[DFT (r2SCAN)] HfZr7C6N2 (C2/m): mean separation ⟨d⟩ between nitrogen and its 6 closest neighbors = 2.340 angstrom, mean separation ⟨d⟩ between carbon and its 6 closest neighbors = 2.336 angstrom
[DFT (PBEsol)] Ta4CN3 (Fmm2): mean separation ⟨d⟩ between nitrogen and its 6 closest neighbors = 2.226 angstrom
[DFT (r2SCAN)] Ta3Nb4VC6N2 (Cm): mean separation ⟨d⟩ between nitrogen and its 6 closest neighbors = 2.226 angstrom, mean separation ⟨d⟩ between carbon and its 6 closest neighbors = 2.248 angstrom
[DFT (r2SCAN)] tantalum niobium vanadium nitride (Ta3Nb4VN8) (Cm): mean separation ⟨d⟩ between nitrogen and its 6 closest neighbors = 2.211 angstrom
[DFT (PBEsol)] HfTi2Nb3C3N3 (Cm): mean separation ⟨d⟩ between nitrogen and its 6 closest neighbors = 2.219 angstrom, mean separation ⟨d⟩ between carbon and its 6 closest neighbors = 2.177 angstrom